DFT results

CNH* → CN* + H* on the Si-terminated NiSi$_2$(111) surface by RPBE//rev-vdW-DF2 (remark: not checked against measurements) => reaction energy E$_{rxn}$, non-interacting separate adsorbates -0.61 eV
adsorbed H$_2$O on bare amorphous HfO$_2$, coverage 0.84 per nm², reacted: split into OH (on Hf) and H (on O), 1 O-H bond opened by r2SCAN+rVV10 (remark: not checked against measurements; one small patch, and a learned potential made the glass; other products may be lower) => energy change on reactive adsorption of the gas-phase molecule (negative if exothermic) -1.89 eV
reactant-side complex along the gas-phase abstraction path from Al(CH$_3$)$_2$Cl + CH$_3$ to Al(CH$_3$)$_2$ + CH$_3$Cl, spin multiplicity 2 by ωB97X-D3(BJ) => interatomic distance R(Al-Cl) for the bond cleaved during the reaction 2.13 Å, Mayer bond index of the Al-Cl bond that the reaction cleaves 1.09, C–Cl distance (bond formed in the reaction) 3.39 Å, MBO(C–Cl) for the bond formed during the reaction 0.00
breakdown of SiF$_2$(CH$_3$)$_2$ already adsorbed on ruthenium (0001) into SiF$_2$CH$_3$* and CH$_3$* by optB88-vdW//rev-vdW-DF2 (remark: not checked against measurements) => reaction energy E$_{rxn}$, non-interacting separate adsorbates -0.60 eV
clean (100)-oriented TiN surface, reaction Ru(tmm)(CO)3 → Ru(tmm)(CO)2* + CO* (Ru(tmm)(CO)3 = tricarbonyl(trimethylenemethane)ruthenium) at a full inhibitor layer of benzenethiol (bound by PhSH → C6H5S* + ½ H2; 2.8 per nm²), lateral cell area: 1.78 nm² by rev-vdW-DF2//r2SCAN+rVV10 (remark: not checked against measurements; a higher saddle may lie on the way; from a constrained structure, not a true saddle; other bonds change too) => energy of the transition state with respect to the separated reactants 0.77 eV, TS energy on the inhibited surface relative to that on the uninhibited surface, each at its best site 1.07 eV
isolated neutral He–Zn atom pair, for the lowest-energy unrestricted determinant found by scalar-relativistic ωB97M-V (remark: unlike r2SCAN's) => number of unpaired electrons (n$_α$ − n$_β$) at r = 0.4 Å 0.00, number of unpaired electrons (n$_α$ − n$_β$) at r = 0.45 Å 0.00, number of unpaired electrons (n$_α$ − n$_β$) at r = 0.5 Å 0.00
AlN, N$_{\mathrm{Al}}$ defect, spin magnetic moments of 1 and 0 μB in charge states -3 and -4, respectively, metastable in charge state -3 by HISS (remark: an unsure charge correction; one vibration describes it poorly; such barriers missed their lab check, and real ones can be far lower) => E$_b$,n (classical, CC diagram, q = -3 before capture) 0.06 eV, Marcus-theory energy barrier to electron capture, initial charge -3 0.04 eV
clean Cu(111), surface Cu atom (bonded to 9 Cu, and to N of the adsorbate; 0.1 Å above the adsorbate-free surface's top heavy atom; one of 2 alike) beside intact adsorbed NF2, adsorbate coverage of 1.14 per nm² by r2SCAN ΔSCF on r2SCAN+rVV10 geometries (remark: its lab check passed, but had no case like this) => Cu 2p3/2 binding energy (referenced to the Fermi level, calibrated to one measured line) 932.67 eV, Cu 2p3/2 binding energy shift relative to the substrate peak -0.13 eV, initial-state contribution to the Cu 2p3/2 core-level shift relative to the substrate peak 0.03 eV, relaxation contribution to the Cu 2p3/2 chemical shift with respect to the substrate peak -0.16 eV